Simulation summary

| Crystal | Symmetry | Method | Remark | Result |
|---|---|---|---|---|
| Al$_{2}$Ti$_{3}$O$_{5}$ | C2/c | r2SCAN+U | - | largest local moment 0.84 Bohr magnetons; net magnetization 0.00 T |
| Y$_{3}$MnO$_{6}$ | P1 | r2SCAN+U | the magnetic order is undecided | largest local moment 3.40 Bohr magnetons; net magnetization 0.35 T; energy of the lowest non-ferromagnetic order relative to the ferromagnetic state 0.0 meV per magnetic atom |
| TaVNi$_{4}$ | P4/mmm | r²SCAN | the magnetic order is undecided | largest local moment 0.34 Bohr magnetons; net magnetization 0.00 T; absolute DOS spin polarization at E$_{F}$ 0.00 %; energy of the lowest non-ferromagnetic order relative to the ferromagnetic state -2 meV per magnetic atom |
| TiGeNbTe4 | P-1 | r2SCAN+rVV10 | the magnetic order is undecided | largest local moment 0.43 Bohr magnetons; net magnetization 0.03 T; absolute DOS spin polarization at E$_{F}$ 15 %; energy of the lowest non-ferromagnetic order relative to the ferromagnetic state 1 meV per magnetic atom |
| Li$_{2}$Ag$_{5}$F$_{12}$ | P-1 | r²SCAN | - | largest local moment 0.54 Bohr magnetons; net magnetization 0.00 T; energy of the lowest non-ferromagnetic order relative to the ferromagnetic state -20 meV per magnetic atom |
| NiScRhO5 | Pbam | r2SCAN+U | - | largest local moment 1.40 Bohr magnetons; net magnetization 0.00 T; absolute DOS spin polarization at E$_{F}$ 100 % |
| Ni$_{2}$HfO$_{4}$ | P-4m2 | r2SCAN+U | - | largest local moment 1.65 Bohr magnetons; net magnetization 0.00 T; energy of the lowest non-ferromagnetic order relative to the ferromagnetic state -110 meV per magnetic atom |
| Co$_{2}$Pd$_{3}$ | I4/mmm | r²SCAN | - | largest local moment 2.23 Bohr magnetons; net magnetization 0.89 T; absolute DOS spin polarization at E$_{F}$ 64 %; energy of the lowest non-ferromagnetic order relative to the ferromagnetic state 29 meV per magnetic atom |
| GdIn$_{3}$O$_{6}$ | I2$_{1}$2$_{1}$2$_{1}$ | r²SCAN | - | largest local moment 6.83 Bohr magnetons; net magnetization 0.00 T; energy of the lowest non-ferromagnetic order relative to the ferromagnetic state -2 meV per magnetic atom |
| CoFe$_{4}$In$_{3}$O$_{12}$ | P6$_{3}$/mmc | r2SCAN+U | the magnetic order is undecided | largest local moment 3.83 Bohr magnetons; net magnetization 0.00 T |
| AuV$_{3}$O$_{6}$ | P2$_{1}$ | r2SCAN+U | the magnetic order is undecided | largest local moment 0.94 Bohr magnetons; net magnetization 0.28 T; absolute DOS spin polarization at E$_{F}$ 78 %; energy of the lowest non-ferromagnetic order relative to the ferromagnetic state 0.0 meV per magnetic atom |
| MgHfZn$_{2}$ | P3 | r²SCAN | the magnetic order is undecided | largest local moment 0.70 Bohr magnetons; net magnetization 0.00 T; absolute DOS spin polarization at E$_{F}$ 0.00 %; energy of the lowest non-ferromagnetic order relative to the ferromagnetic state -2 meV per magnetic atom |
| BaSiBi2 | P-1 | r²SCAN | the magnetic order is undecided | largest local moment 0.09 Bohr magnetons; net magnetization 0.00 T; absolute DOS spin polarization at E$_{F}$ 9 % |
| CrSn$_{2}$O$_{6}$ | P4$_{2}$/mnm | r2SCAN+U+rVV10 | the magnetic order is undecided | largest local moment 1.76 Bohr magnetons; net magnetization 0.23 T; energy of the lowest non-ferromagnetic order relative to the ferromagnetic state 1 meV per magnetic atom |
| Mn$_{2}$AlO$_{2}$F$_{3}$ | Cm | r2SCAN+U | - | largest local moment 4.22 Bohr magnetons; net magnetization 0.00 T; energy of the lowest non-ferromagnetic order relative to the ferromagnetic state -29 meV per magnetic atom |
| BiNbReO$_{6}$ | Pc | HSE06 | - | largest local moment 1.30 Bohr magnetons; net magnetization 0.00 T; energy of the lowest non-ferromagnetic order relative to the ferromagnetic state -113 meV per magnetic atom |